{"compound": "Pd8Hf", "space_group": "I4/mmm", "system": "+3% uniaxial strain along [001]", "method": "DFT (r2SCAN)", "density of states within about 0.2 eV of the Fermi level [states/eV per atom]": 0.908, "energy relative to the unstrained cell [meV/atom]": 4.001, "uniaxial stress, positive in tension [GPa]": 2.680}
{"compound": "RuCa2AsO6", "space_group": "C2/m", "method": "MACE-MPA-0 (machine-learned potential)", "bulk modulus [GPa]": 156}
{"compound": "Mo5Al", "space_group": "Cmmm", "system": "-0.75% biaxial strain in the (010) plane", "method": "DFT (r2SCAN)", "lattice constant a [Å]": 4.395, "lattice constant b [Å]": 9.474, "lattice constant c [Å]": 4.425, "density [g/cm³]": 9.135, "mean distance to the nearest neighbour [Å]": 2.674, "shortest distance from Mo to its first shell of neighbours [Å]": 2.629}
{"compound": "PdCo2Fe4Mn", "space_group": "P4_2/mmc", "method": "MACE-MPA-0 (machine-learned potential)", "shear modulus (Hill average) [GPa]": 63.71, "Young's modulus (Hill average) [GPa]": 169.6, "highest zone-centre vibration of the computed cell [cm⁻¹]": 287.6, "energy relative to the I4/mmm order [meV/atom]": -17.12, "Poisson's ratio (Hill average)": 0.331}